Simulation summary

1. Na2SrZrF8 (space group I-4): r2SCAN meta-GGA main component Vzz of the EFG tensor at Sr -0.29 ×10²¹ V/m², Sr quadrupolar asymmetry parameter ηQ 0.00, magnitude of CQ(Sr) 2.13 MHz, highest Sr NQR frequency 0.355 MHz, main component Vzz of the EFG tensor at Zr -3.33 ×10²¹ V/m², Zr quadrupolar asymmetry parameter ηQ 0.00
2. BaRh4Se8 (space group C2/m): r2SCAN shifted to the HSE06 gap calculated absorption onset energy minus bandgap 0.42 eV, direct absorption edge (α = 10 μm⁻¹) 1.60 eV, α_dir(589 nm) 30 per μm, photovoltaic efficiency limit of a 0.5 μm film from direct optical transitions 20.2 %
3. Cs2KNpF6 (space group R-3m): r2SCAN meta-GGA absolute value of the spin moment μS at the Np site (SOC included) 3.27 μ_B, net μ_spin (SOC) 3.87 μB per formula unit
4. Bi2CoGaO6 (space group Cm): r2SCAN+U main component Vzz of the EFG tensor at Bi -34.5 ×10²¹ V/m², Bi quadrupolar asymmetry parameter ηQ 0.37, magnitude of CQ(Bi) 352 MHz, highest Bi NQR frequency 58.0 MHz, main component Vzz of the EFG tensor at Co 15.4 ×10²¹ V/m², Co quadrupolar asymmetry parameter ηQ 0.02